Computed values

When CuIr2O6 (space group C2/m, monoclinic) is calculated with r²SCAN+U+rVV10, the shear modulus is 57 GPa and the Young's modulus is 152 GPa.
When dinickel trioxide (space group Ia-3, cubic) is calculated with r²SCAN+U, the shear modulus is 86 GPa and the Young's modulus is 224 GPa.
We ran DFT (r2SCAN) on AsCoNa (space group P4/nmm, tetragonal) and found that its shear modulus is 31 GPa and its Young's modulus is 76 GPa.
When MoSiW4 (space group P4/nmm, tetragonal) is calculated with DFT (r2SCAN), the shear modulus is 165.6 GPa and the Young's modulus is 418 GPa.
When Al3Fe2Si (space group Fd-3m, cubic) is calculated with DFT (r2SCAN), the shear modulus is 94 GPa and the Young's modulus is 229 GPa.
When Fe4Ni2Sb7Sc2V5 (space group I-4m2, tetragonal) is calculated with DFT (PBEsol), the shear modulus is 55 GPa and the Young's modulus is 147 GPa.
We ran r²SCAN+U on Fe11O12 (space group P-1, triclinic) and found that its shear modulus is 68 GPa and its Young's modulus is 180 GPa.
When AuLaPt (space group P-62m, hexagonal) is calculated with DFT (r2SCAN), the shear modulus is 28 GPa and the Young's modulus is 76 GPa.
When Fe3LiNi3P4 (space group P-6m2, hexagonal) is calculated with DFT (r2SCAN), the shear modulus is 75 GPa and the Young's modulus is 191 GPa.
When orthorhombic gallium iron oxide is calculated with DFT (r2SCAN), the shear modulus is 76 GPa and the Young's modulus is 201 GPa.
When Na2Cd2OTe2 (space group I4/mmm) is calculated with DFT (PBEsol), the shear modulus is 13 GPa and the Young's modulus is 36 GPa.
When Nb4S8Ti (space group R3m, rhombohedral) is calculated with DFT (r2SCAN), the shear modulus is 68 GPa and the Young's modulus is 163 GPa.